Simulation summary

When the gas-phase silylation NiCp2 + SiH4 → Ni(SiH3)Cp + CpH is calculated with ωB97X-D3(BJ), the Ni-C distance (reacting bond in the first reactant) is 2.19 Å, the Ni-C Mayer bond order (reacting bond in the first reactant) is 1.87, the Hirshfeld charge on the Ni in the first reactant is 0.23 e, the H-Si distance (reacting bond in the second reactant) is 1.48 Å and the H-Si Mayer bond order (reacting bond in the second reactant) is 0.96.

When an O atom (bonded to 2 Ga and 1 Zn; 3.49 Å from the defect) at interstitial H (charge +1; as a hydroxyl; nearest metals Zn at 2.3 Å, Zn at 2.4 Å, Ga at 2.5 Å, In at 2.9 Å and In at 2.9 Å) in a-InGaZnO (In:Ga:Zn = 2:1:3) is calculated with r2SCAN meta-GGA (remark: not checked against measurements; a learned potential made the glass; without the cell's charged background, about 0.2 eV higher per unit of positive charge; with the core hole its sign may differ), the initial-state O 1s binding-energy shift (relative to its element's mean in the defect-free film) is 0.15 eV and the initial-state O 1s binding-energy shift (relative to the same atom without the defect) is 0.09 eV.

We ran RPBE on Co (P6_3/mmc, hexagonal) (constant hydrostatic P = 8 GPa, tension ∥ [2-1-10], other σ_ij relaxed, σ and ε referenced to the state under P alone) and found that its true tensile stress (at 1% tensile strain) is 2.67 GPa, its true tensile stress (at 2.5% tensile strain) is 6.00 GPa, its true tensile stress (at 5% tensile strain) is 9.70 GPa, its true tensile stress (at 6.2% tensile strain) is 10.5 GPa, its true tensile stress (at 7.5% tensile strain) is 10.6 GPa and its true tensile stress (at 8.8% tensile strain) is 10.3 GPa.

We ran CCSD(T)//ωB97X-D3(BJ) on the gas-phase dissociative electron attachment e⁻ + Al(CF3)Cl2 → Al(CF3)Cl⁻ + Cl (remark: not checked against measurements) and found that its thermochemical threshold energy at 0 K is 2.52 eV.

When one Bi atom on suspended single-layer 1H-MoSe2 with a vacancy cluster of one Mo plus three nearest-neighbour Se atoms, cut from the top face is calculated with HSE06+rVV10 on r²SCAN+rVV10 geometries (remark: the same calculation in r2SCAN+rVV10 missed its lab check), the binding energy (at its deepest site, against the free atom, positive if bound) is 3.03 eV, the energy relative to the free atom (at the transition state for passing through) is -1.81 eV, the energy relative to an adatom on the pristine sheet (at its deepest site) is -2.64 eV and the energy relative to an adatom on the pristine sheet (at the transition state for passing through) is -1.42 eV.

When an O atom (bonded to 1 In and 2 Ga; 3.21 Å from the defect) at an O vacancy holding one H (charge -1; as H on metal; the missing O was bonded to 2 Ga and 1 Zn; nearest metals Zn at 1.9 Å, Ga at 2.0 Å, Ga at 2.7 Å, Ga at 3.2 Å and In at 3.4 Å) in a-InGaZnO (In:Ga:Zn = 1:3:2) is calculated with HSE06 on r²SCAN geometries (remark: such values missed their lab check; a learned potential made the glass; metals trap two of the electrons, and in HSE06 such forms are almost never as stable as charge +1), the quadrupole coupling C_Q of ¹⁷O is 5.35 MHz.

We ran collision theory for hard spheres 5 Å across on the ligand-exchange pathway from AlF3 + BCl3 to AlClF2 + BCl2F in the gas phase (remark: not checked against measurements; no saddle was found, and the real rate may be far lower) and found that its log10 of an upper bound on the rate constant in cm³ molecule⁻¹ s⁻¹ (100 °C, high-pressure limit) is -9.5, its log10 of an upper bound on the rate constant in cm³ molecule⁻¹ s⁻¹ (200 °C, high-pressure limit) is -9.4, its log10 of an upper bound on the rate constant in cm³ molecule⁻¹ s⁻¹ (300 °C, high-pressure limit) is -9.4 and its log10 of an upper bound on the rate constant in cm³ molecule⁻¹ s⁻¹ (400 °C, high-pressure limit) is -9.4.

We ran DFT (PBEsol) on the band of the Si-O stretch of OH bonded to Si (mixed with the motion of the slab's own bonds; Si-O stretch of O bonded to Hf and Si; one mode per cell) at the reacting site before the step O-H* + (O)2HfCl2* → (O)3HfCl* + HCl (earlier: HfCl4 binds at O-H and loses Cl as HCl, then the grafted group loses Cl as HCl to another O-H) on amorphous SiO2 surface carrying 4.1 × 10¹⁴ OH/cm² (1.5 nm² surface cell) (remark: not checked against measurements; one small patch, and a learned potential made the glass) and found that its infrared intensity (per cell, field normal to the surface) is 2.0 km/mol.

When gaseous Ni(acac)⁻ (triplet, anion of: (acetylacetonato)nickel) is calculated with B2GP-PLYP-D3(BJ)//ωB97X-D3(BJ) (remark: the singlet is spin-contaminated, so the true gap is probably about twice this), the electronic energy of the singlet relative to the triplet is 0.19 eV.

We ran scalar-relativistic ωB97M-V on the Cr–Pd pair (neutral atoms, isolated) (lowest-energy electronic solution found, vs. two non-interacting atoms) (remark: not checked against measurements) and found that its interaction energy (0.6 Å apart) is 1001.4 eV, its interaction energy (0.7 Å apart) is 549.5 eV, its interaction energy (0.8 Å apart) is 314.9 eV, its interaction energy (0.9 Å apart) is 188.1 eV, its interaction energy (1 Å apart) is 115.6 eV and its interaction energy (1.1 Å apart) is 71.72 eV.

We ran transition-state theory on rev-vdW-DF2//r²SCAN+rVV10 on the etch step (*Si)3SiF + H(g) → (*Si)2SiHF + *Si• (H• breaking the Si-Si back bond) on Si(111), with one F on each top Si atom (1.15 nm² cell) (remark: r2SCAN+rVV10 missed its lab check on barriers; semilocal DFT tends to lower or remove radicals' barriers; the saddle may be that of another motion) and found that its log10 of the rate of crossing the barrier in s⁻¹ (from the gas at 1 Torr, per free site, 25 °C) is 5.4, its log10 of the rate of crossing the barrier in s⁻¹ (from the gas at 1 Torr, per free site, 250 °C) is 5.4 and its log10 of the rate of crossing the barrier in s⁻¹ (from the gas at 1 Torr, per free site, 600 °C) is 5.4.

When one adsorbed Cu atom on an Ni(100) substrate is calculated with transition-state theory on RPBE (remark: the same calculation in r2SCAN+rVV10 missed its lab check on barriers), the rate per path of hopping in the easiest direction (25 °C) is 22000 s⁻¹, the rate per path of hopping in the easiest direction (100 °C) is 960000 s⁻¹, the rate per path of hopping in the easiest direction (250 °C) is 7e+07 s⁻¹ and the rate per path of hopping in the easiest direction (400 °C) is 7.6e+08 s⁻¹.

We ran PBE0-D3(BJ)/SMD//B3LYP-D4 on the Si–N scission of a water-solvated silicon nitride cluster (SiF3-NHSiH3) by H3PO4 in combination with the H3O⁺ cation (1 M pre-complexed etchant, +3 explicit H2O, associative route, alternative to the lowest route found) (remark: this method missed its lab check; ωB97M-V's Si-N barriers are far below those from measured etch rates) and found that its Gibbs energy barrier at 25 °C (largest rise from the reactants or any minimum reached first) is 55.1 kJ/mol.

We ran DFT (PBEsol) on polar orthorhombic (Pca21) Hf0.5Zr0.5O2 with Si on 6.25% of the cation sites ((111) film at 0% biaxial strain, one quasi-random Hf15Zr15Si2O64 cell) (remark: not checked against measurements) and found that its lattice constant a is 5.268 Å, its lattice constant b is 5.022 Å and its lattice constant c is 5.031 Å.

We ran ωB97M-V//ωB97X-D3(BJ) on the gas-phase ion-pair formation e⁻ + Mo(C2H4)(CO)4 → Mo(C2H4)(CO)3⁻ + CO⁺ + e⁻ (remark: not checked against measurements) and found that its thermochemical threshold energy at 0 K is 14.27 eV.

We ran r2SCAN meta-GGA on the complex of an interstitial C atom and a substitutional F_Cu defect in Cu (Fm-3m, cubic) (108-atom host supercell) (remark: not checked against measurements; only an order of magnitude, with no vibrational entropy) and found that its log10 of the equilibrium pairing constant (the pairs' concentration over the product of the lone atoms', all per host atom, in dilute solution at 100 °C) is 3.2 and its log10 of the equilibrium pairing constant (the pairs' concentration over the product of the lone atoms', all per host atom, in dilute solution at 400 °C) is 1.8.

When the reaction MoCp2H2 → MoH2(C5H5)* + C5H5* (MoCp2H2 = bis(cyclopentadienyl)dihydridomolybdenum) at a full inhibitor layer of butanethiol (bound by BuSH → C4H9S* + ½ H2; 5.6 per nm²), less one molecule per cell, on bare TiN(100) (1.78 nm² cell, gas at 10 Pa) is calculated with transition-state theory on optB88-vdW//r²SCAN+rVV10 (remark: not checked against measurements; from a constrained structure, not a true saddle; the inhibitors move aside, over an unknown barrier; the reference layer relaxed to a lower form; with estimated vibrations), the log10 of the rate constant of the reaction from the adsorbed state in s⁻¹ (250 °C) is -21.0.

When dissociation of adsorbed CH2 into adsorbed CH and an adsorbed H atom on Si-terminated PtSi(011) (axes b < a < c) is calculated with optB88-vdW//rev-vdW-DF2 (remark: not checked against measurements; the surface itself rearranges), the reaction energy (each species adsorbed separately) is 0.41 eV.

When an O vacancy defect next to an Al-for-Zr substitution in HfZrO4 (Pc, monoclinic) (polar orthorhombic phase, Hf and Zr in alternate (001) planes, charge -1, on the O site with 2 Hf at 2.12 to 2.24 Å and 2 Zr at 2.15 to 2.26 Å, atom: O with 1 Al at 1.94 Å, 2 Hf at 2.05 to 2.24 Å and 1 Zr at 2.59 Å, 1.9 Å from the defect) is calculated with HSE06 ΔSCF on r²SCAN geometries (remark: such values missed their lab check), the core-level O 1s binding-energy shift (relative to the same site in the perfect crystal) is -0.58 eV and the core-level O 1s binding-energy shift (relative to the mean over O's sites in the perfect crystal) is -0.35 eV.

When perovskite SrTiO3 with 4 Ca for Sr in 8 formula units (one quasi-random cell, (001) film clamped to the lattice of SrVO3, space group Pm) is calculated with r²SCAN+rVV10 (remark: not checked against measurements; for one orientation of the dopants), the mean in-plane stress (positive if tensile) is -3.4 GPa and the imposed biaxial strain (positive if tensile) is -1.27 %.

We ran harmonic transition-state theory on r²SCAN+rVV10//rev-vdW-DF2 on the reaction NH2* → NH* + H* on Si-terminated ZrSi2(021) (axes c < a < b) (remark: the same calculation in rev-vdW-DF2 missed its lab check on barriers) and found that its log10 of the forward rate constant in s⁻¹ (200 °C) is -0.5, its log10 of the forward rate constant in s⁻¹ (300 °C) is 1.9, its log10 of the forward rate constant in s⁻¹ (400 °C) is 3.5 and its log10 of the backward rate constant in s⁻¹ (300 °C, per site at unit coverages) is 0.6.

When the reaction C2H5* + O* → CH3CH* + OH* on Rh(111) is calculated with r²SCAN+rVV10//rev-vdW-DF2 (remark: the same calculation in rev-vdW-DF2 missed its lab check; the slab's lower magnetic state isn't used), the activation barrier from the separately adsorbed reactants is 1.32 eV.

We ran harmonic transition-state theory on optB88-vdW//rev-vdW-DF2 on cyclo[CH2CH2CH2CH2CH2CH]* → cyclo[CH2CH2CH2CH2CHCH]* + H* on Ru(10-15) (remark: the same calculation in rev-vdW-DF2 missed its lab check on barriers) and found that its log10 of the forward rate constant in s⁻¹ (200 °C) is 12.5, its log10 of the forward rate constant in s⁻¹ (300 °C) is 12.7, its log10 of the forward rate constant in s⁻¹ (400 °C) is 12.8 and its log10 of the backward rate constant in s⁻¹ (300 °C, per site at unit coverages) is 6.4.

When lone Mo adatom on a suspended 1H-MoS2 sheet, one layer thick, strained 4% in biaxial tension, with two nearest S vacancies on opposite surfaces is calculated with r²SCAN+rVV10 (remark: not checked against measurements; assumes that the spin changes freely; leaving the opening costs more), the barrier to pass through the sheet from where it lands is 1.29 eV and the barrier to pass through the sheet from its deepest site is 1.37 eV.

When the gas-phase reaction Rh(CH2CHCH2)3 → Rh(CH2CHCH2) + CH2CHCH2CH2CHCH2 is calculated with RPBE//PBE0-D3(BJ) (remark: the same calculation in ωB97M-V missed its lab check on main-group barriers; the saddle lies below the separated products), the activation enthalpy at 298 K (one step) is 108.1 kJ/mol.

We ran ωB97M-V//r²SCAN+rVV10 on the reaction Ga* + 3 F* + 3 C2H6(g) → Ga vacancy + Ga(C2H5)3(g) + 3 HF(g) at a top Ga atom (originally bonded to 3 F and 2 O) on fluorinated β-Ga2O3(010), with 11.6 F per nm² (1.37 nm² cell) (remark: r2SCAN+rVV10 missed its lab check on which materials etch; the surface is metastable, as it has a lower form) and found that its overall reaction energy per atom removed is 7.90 eV.

We ran scalar-relativistic ωB97M-V on an isolated pair of neutral Co and La atoms (lowest electronic state found, spin-unrestricted) (remark: unlike r2SCAN's) and found that its net number of unpaired spins (0.6 Å apart) is 2.

We ran DFT (PBEsol) on randomly distributed N vacancies in ZrN (Fm-3m, cubic) (concentration 6% on the nitrogen sublattice, 2.9 per 100 sites overall) and found that its shortest distance from N to the nearest N is 3.19 Å, its shortest distance from N to the nearest Zr is 2.20 Å and its shortest distance from Zr to the nearest Zr is 3.12 Å.

We ran transition-state theory on r²SCAN+rVV10 (no better than guessing on published processes) on the initial uptake of bis(cyclopentadienyl)ruthenium after the inhibitor 3-hexyne (100 Pa; a layer with a one-molecule gap in each cell wherever it stays) on Cu(111) (bare) versus SiOCH, represented by methylated amorphous SiO2 with 2.8 Si–CH3 and 1.4 OH per nm² (precursor pressure at the surface 10 Pa) (remark: this method missed its lab check on sticking probabilities; first steps on ideal surfaces, not a film's selectivity; one patch of a glass that a learned potential made; the slab may have a lower form; this approach missed its lab check on selectivity; uptake on Cu(111) is rough; uptake on SiOCH may be too low) and found that its log10 of the uptake rate on Cu(111) over that on SiOCH (250 °C) is 11.9 and its log10 of the uptake rate on Cu(111) over that on SiOCH (350 °C) is 9.4.

We ran r2SCAN meta-GGA on a free-standing 0.74 nm thick (111) film of NiAl (Pm-3m) (9 atomic layers, both faces Al-terminated, 300 K, current along [10-1]) (remark: not checked against measurements) and found that its ballistic conductance per width is 9.22 G₀/nm, its ballistic conductance per cross-sectional area is 0.961 ×10¹⁵ S/m², its ratio to the bulk's ballistic conductance per area is 0.934 and its ratio to the bulk's conductivity (at the same constant relaxation time) is 0.675.

When F diffusing interstitially in OsAl (Pm-3m, cubic) (rate-limiting transition state for 3D diffusion, F with 2 Al and 3 Os neighbors) is calculated with r2SCAN meta-GGA, the vibrational energy ħω of F in the fixed host (lower of two modes across the path) is 48 meV and the vibrational energy ħω of F in the fixed host (higher of two modes across the path) is 66 meV.

We ran r2SCAN meta-GGA on the polar Pca2₁ phase of ZrO2 with 3.12 cat.% Ge (σ = 0, single SQS configuration, Zr31GeO64) (remark: not checked against measurements) and found that its lattice constant a is 5.299 Å, its lattice constant b is 5.062 Å and its lattice constant c is 5.090 Å.